Computed values

r2SCAN meta-GGA predicts that a Pd dopant on an Al site (Pd_Al) in ordered Ga0.25Al0.75P (P-43m, #215) (alloy with ordered site occupancies) (remark: this charge state isn't settled) has a QTAIM charge of the Pd atom with the defect in the +1 charge state of 0.01 e, a QTAIM charge of the Pd atom with the defect in the 0 charge state of 0.04 e and a QTAIM charge of the Pd atom with the defect in the -1 charge state of -0.02 e.
r2SCAN meta-GGA predicts that a Pd dopant on a B site (Pd_B) in zinc-blende BP (F-43m, #216) has a QTAIM charge of the Pd atom with the defect in the +2 charge state of -0.16 e, a QTAIM charge of the Pd atom with the defect in the +1 charge state of -0.18 e, a QTAIM charge of the Pd atom with the defect in the 0 charge state of -0.26 e and a QTAIM charge of the Pd atom with the defect in the -1 charge state of -0.34 e.